DFT results

At the r2SCAN meta-GGA level, As2NdPd2 in I4/mmm shows a per-atom electron population of the occupied As(4p) states of 3.6 and an occupied As 4p band centre relative to E<sub>F</sub> of -4.44 eV.
At the r2SCAN meta-GGA level, TlOsS<sub>2</sub>O<sub>8</sub> in C2/m shows a per-atom electron population of the occupied Tl(6s) states of 2.0, a barycentre of the filled part of the Tl 6s band referenced to the valence band edge E<sub>v</sub> of -4.25 eV, a per-atom electron population of the occupied Tl(6p) states of 0.4, a barycentre of the filled part of the Tl 6p band referenced to the valence band edge E<sub>v</sub> of -5.94 eV, a per-atom electron population of the occupied Os(5d) states of 5.9 and a barycentre of the filled part of the Os 5d band referenced to the valence band edge E<sub>v</sub> of -2.10 eV.
According to r²SCAN+U, Ru<sub>2</sub>MnBa<sub>3</sub>O<sub>9</sub> in P-3m1 has a per-atom electron population of the occupied Ba(5p) states of 5.9, a barycentre of the filled part of the Ba 5p band referenced to the valence band edge E<sub>v</sub> of -11.04 eV, a per-atom electron population of the occupied Mn(3d) states of 5.1, a barycentre of the filled part of the Mn 3d band referenced to the valence band edge E<sub>v</sub> of -2.48 eV, a per-atom electron population of the occupied Ru(4d) states of 5.6 and a barycentre of the filled part of the Ru 4d band referenced to the valence band edge E<sub>v</sub> of -4.25 eV.
According to r²SCAN+rVV10, Pu<sub>3</sub>CeNa<sub>3</sub>S<sub>8</sub> in R-3m has a per-atom electron population of the occupied S(3p) states of 4.6 and a barycentre of the filled part of the S 3p band referenced to the valence band edge E<sub>v</sub> of -2.71 eV.
According to r²SCAN+U, Cr<sub>3</sub>FeZn<sub>2</sub>O<sub>8</sub> in R-3m has a per-atom electron population of the occupied Zn(3d) states of 9.9, a barycentre of the filled part of the Zn 3d band referenced to the valence band edge E<sub>v</sub> of -5.10 eV, a per-atom electron population of the occupied Fe(3d) states of 5.6, a barycentre of the filled part of the Fe 3d band referenced to the valence band edge E<sub>v</sub> of -6.18 eV, a per-atom electron population of the occupied Cr(3d) states of 4.1 and a barycentre of the filled part of the Cr 3d band referenced to the valence band edge E<sub>v</sub> of -2.18 eV.
At the r2SCAN meta-GGA level, Pd<sub>3</sub>NiSb<sub>2</sub> in Cmc2<sub>1</sub> shows a per-atom electron population of the occupied Sb(5p) states of 3.4 and an occupied Sb 5p band centre relative to E<sub>F</sub> of -4.34 eV.
At the r2SCAN meta-GGA level, Cu<sub>3</sub>Rh<sub>4</sub> in I4/mmm shows a per-atom electron population of the occupied Rh(4d) states of 8.2, an occupied Rh 4d band centre relative to E<sub>F</sub> of -2.95 eV, a per-atom electron population of the occupied Cu(3d) states of 9.7 and an occupied Cu 3d band centre relative to E<sub>F</sub> of -2.72 eV.
According to r²SCAN+rVV10, Bi2LaS6Sr in P2_1/c has a per-atom electron population of the occupied S(3p) states of 4.7 and a barycentre of the filled part of the S 3p band referenced to the valence band edge E<sub>v</sub> of -2.80 eV.